Compound & Symmetry & Functional & Remark & Top optical phonon [cm⁻¹] & experiment \\
\hline
Tl2PaI2Cl4 & C2/m & r2SCAN+rVV10 & without LO-TO splitting & 290 & - \\
triclinic CdC7H2O6·3H2O & P1 & DFT-r2SCAN & without LO-TO splitting & 3712 & - \\
rhombohedral CaMn3Cl8 & R-3m & r2SCAN+U+rVV10 & without LO-TO splitting & 292 & - \\
hydrohalite (NaCl·2H2O) & - & r2SCAN+rVV10 & without LO-TO splitting & 3673 & - \\
Zr(SeO3)2 & P21/c & DFT-r2SCAN & without LO-TO splitting & 929 & - \\
tetragonal Y3Al2 & P42/mnm & DFT-r2SCAN & without LO-TO splitting & 299 & - \\
tetragonal CuMoSbO6 & P42nm & r2SCAN+U & has imaginary modes; without LO-TO splitting & 820 & - \\
3R-NbSe2 & R3m & r2SCAN+rVV10 & without LO-TO splitting & 295 & - \\
KCuZrSe3 & Cmcm & DFT-r2SCAN & without LO-TO splitting & 233 & - \\
triclinic P2TeO7 & P-1 & DFT-r2SCAN & without LO-TO splitting & 1239 & - \\
triclinic Ba5Ti2N6 & P-1 & DFT-r2SCAN & without LO-TO splitting & 779 & - \\
β′-MoO3 & - & DFT-r2SCAN & without LO-TO splitting & 1029 & MoO3 (Pnma): highest zone-centre phonon = 996 cm⁻¹ (298 K, b_u Mo-O1 stretch, infrared spectroscopy) \\
orthorhombic SrGa4O7 & Pmn21 & DFT-r2SCAN & without LO-TO splitting & 786 & - \\
rhombohedral K4Y3SbSe8 & R-3m & r2SCAN+rVV10 & without LO-TO splitting & 211 & - \\
orthorhombic InAsSe & Pnma & r2SCAN+rVV10 & without LO-TO splitting & 261 & - \\
I-Cu2WS4 & I-42m & r2SCAN+rVV10 & without LO-TO splitting & 462 & - \\
orthorhombic Cu2CdSiTe2Se2 & Fmm2 & r2SCAN+rVV10 & without LO-TO splitting & 382 & - \\
monoclinic Cu2ZnSiTeS3 & Cm & DFT-r2SCAN & without LO-TO splitting & 479 & - \\
Tb2Te4O11 & C2/c & DFT-r2SCAN & without LO-TO splitting & 791 & - \\
triclinic Na6P4O10·4H2O & P-1 & DFT-r2SCAN & without LO-TO splitting & 3584 & - \\
orthorhombic Eu2PdH4 & Pnma & DFT-r2SCAN & without LO-TO splitting & 1471 & - \\
monoclinic Ca11Mn2N10 & Cm & DFT-r2SCAN & without LO-TO splitting & 863 & - \\
monoclinic Ba2CrO4 & P21/c & r2SCAN+U & without LO-TO splitting & 772 & - \\
monoclinic CaTi3(BO3)4 & C2 & r2SCAN+U & has imaginary modes; without LO-TO splitting & 1308 & - \\
triclinic TaV2O6 & P1 & r2SCAN+U & without LO-TO splitting & 828 & - \\
monoclinic NiFeS4 & P21/c & DFT-r2SCAN & without LO-TO splitting & 466 & - \\
BiO(NO3) & Pcca & r2SCAN+rVV10 & without LO-TO splitting & 1619 & - \\
cubic Ba2FeHfO6 & Fm-3m & r2SCAN+U & has imaginary modes; without LO-TO splitting & 715 & - \\
elpasolite Cs2KScCl6 & Fm-3m & r2SCAN+rVV10 & has imaginary modes; without LO-TO splitting & 313 & - \\
triclinic RuP2O7 & P-1 & DFT-r2SCAN & without LO-TO splitting & 1203 & - \\
trigonal BiB2O4(OH) & P31 & DFT-r2SCAN & without LO-TO splitting & 3575 & - \\
MoO(PO4) & P4/n & r2SCAN+U+rVV10 & without LO-TO splitting & 1142 & - \\